scalar-relativistic r²SCAN run on an isolated pair of neutral Fe and Pt atoms, lowest electronic state found, spin-unrestricted finished: difference between the numbers of majority- and minority-spin electrons at 0.3 Å = 0.00, difference between the numbers of majority- and minority-spin electrons at 0.35 Å = 0.00, difference between the numbers of majority- and minority-spin electrons at 0.4 Å = 0.00, difference between the numbers of majority- and minority-spin electrons at 0.45 Å = 0.00, difference between the numbers of majority- and minority-spin electrons at 0.5 Å = 2, difference between the numbers of majority- and minority-spin electrons at 0.7 Å = 2
scalar-relativistic r²SCAN run on V + Re system (two neutral atoms in free space), lowest electronic state found, spin-unrestricted (remark: spin-contaminated, so the true ground state's may differ) finished: difference between the numbers of majority- and minority-spin electrons at 1.8 Å = 0.00
scalar-relativistic LDA run on Mo + Bi system (two neutral atoms in free space), lowest electronic state found, spin-unrestricted (remark: unlike r2SCAN's) finished: difference between the numbers of majority- and minority-spin electrons at 0.5 Å = 3, difference between the numbers of majority- and minority-spin electrons at 1.5 Å = 1
scalar-relativistic r²SCAN run on an isolated pair of neutral Mg and Ba atoms, lowest electronic state found, spin-unrestricted finished: difference between the numbers of majority- and minority-spin electrons at 0.5 Å = 2, difference between the numbers of majority- and minority-spin electrons at 0.6 Å = 2, difference between the numbers of majority- and minority-spin electrons at 0.8 Å = 4, difference between the numbers of majority- and minority-spin electrons at 0.9 Å = 4, difference between the numbers of majority- and minority-spin electrons at 1 Å = 4, difference between the numbers of majority- and minority-spin electrons at 1.2 Å = 2
scalar-relativistic CCSD(T) run on I + Ir system (two neutral atoms in free space), lowest electronic state found, spin-unrestricted (remark: unlike r2SCAN's) finished: difference between the numbers of majority- and minority-spin electrons at 1.2 Å = 0.00
scalar-relativistic CCSD(T) run on Ba + Hg system (two neutral atoms in free space), lowest electronic state found, spin-unrestricted (remark: less sure, as one determinant describes the pair poorly; unlike r2SCAN's) finished: difference between the numbers of majority- and minority-spin electrons at 0.8 Å = 4
scalar-relativistic Hartree-Fock run on Co + Tc system (two neutral atoms in free space), lowest electronic state found, spin-unrestricted (remark: unlike r2SCAN's) finished: difference between the numbers of majority- and minority-spin electrons at 1 Å = 4, difference between the numbers of majority- and minority-spin electrons at 1.1 Å = 0.00, difference between the numbers of majority- and minority-spin electrons at 1.5 Å = 2, difference between the numbers of majority- and minority-spin electrons at 1.6 Å = 6, difference between the numbers of majority- and minority-spin electrons at 1.8 Å = 6, difference between the numbers of majority- and minority-spin electrons at 2 Å = 8
scalar-relativistic MP2 run on an isolated pair of neutral Na and Mn atoms, lowest electronic state found, spin-unrestricted (remark: less sure, as one determinant describes the pair poorly; unlike r2SCAN's) finished: difference between the numbers of majority- and minority-spin electrons at 1.8 Å = 6
scalar-relativistic Hartree-Fock run on an isolated pair of neutral He and Ca atoms, lowest electronic state found, spin-unrestricted (remark: unlike r2SCAN's) finished: difference between the numbers of majority- and minority-spin electrons at 0.05 Å = 2, difference between the numbers of majority- and minority-spin electrons at 0.15 Å = 0.00, difference between the numbers of majority- and minority-spin electrons at 0.2 Å = 0.00, difference between the numbers of majority- and minority-spin electrons at 0.25 Å = 0.00, difference between the numbers of majority- and minority-spin electrons at 0.3 Å = 0.00, difference between the numbers of majority- and minority-spin electrons at 0.35 Å = 0.00
scalar-relativistic PBE0 run on an isolated pair of neutral Fe and Cs atoms, lowest electronic state found, spin-unrestricted (remark: unlike r2SCAN's) finished: difference between the numbers of majority- and minority-spin electrons at 1.8 Å = 3
scalar-relativistic MP2 run on Sc + Te system (two neutral atoms in free space), lowest electronic state found, spin-unrestricted (remark: unlike r2SCAN's) finished: difference between the numbers of majority- and minority-spin electrons at 1.5 Å = 1
scalar-relativistic LDA run on O + Hg system (two neutral atoms in free space), lowest electronic state found, spin-unrestricted (remark: unlike r2SCAN's) finished: difference between the numbers of majority- and minority-spin electrons at 2 Å = 0.00